Hf3NbN4 (hafnium niobium nitride) in Pm-3m, no. 221
functional: GGA-PBE
unit-cell parameter a: 4.515 Å

calcite-type BO3Sc, Ge_B, 1 in 8
functional: GGA-PBEsol
unit-cell parameter a: 4.817 Å
c-axis lattice parameter: 15.18 Å
mean dopant–neighbour distance over the 3 closest atoms: 1.800 Å
change in average atomic volume: 1.995 %

ScInN2 in P-3m1
functional: GGA-PBE
unit-cell parameter a: 3.268 Å
c-axis lattice parameter: 15.93 Å

GeSiTaTi in Pmm2, no. 25
functional: GGA-PBEsol
unit-cell parameter a: 3.514 Å
unit-cell parameter b: 7.628 Å
c-axis lattice parameter: 4.636 Å

In2GaP3 (indium gallium phosphide) in P3m1, no. 156
functional: GGA-PBE
unit-cell parameter a: 4.106 Å
c-axis lattice parameter: 10.07 Å

MgSnN2 (magnesium tin nitride) in P-6m2, no. 187, C_N (next to 3 Mg and 2 Sn), 1 in 16
functional: GGA-PBE
unit-cell parameter a: 3.755 Å
c-axis lattice parameter: 4.410 Å
mean dopant–neighbour distance over the 5 closest atoms: 2.234 Å
change in average atomic volume: 1.230 %

intermetallic Pt4Pd in C2/m, no. 12, under +0.5% of biaxial strain in the (001) plane ({311} on the underlying cubic axes)
functional: GGA-PBEsol
unit-cell parameter a: 9.217 Å
unit-cell parameter b: 2.777 Å
c-axis lattice parameter: 6.751 Å

GeMg2N4Si in Pc, no. 7
functional: r²SCAN
unit-cell parameter a: 5.077 Å
unit-cell parameter b: 6.531 Å
c-axis lattice parameter: 5.376 Å
lattice angle β of the conventional cell: 90.04 degrees